DFT results

orthorhombic strontium bismuth oxide Sr₂Bi₂O₅ (space group Pnma, orthorhombic), with r2SCAN cell and atomic positions by r2SCAN0 → computed band gap 4.15 eV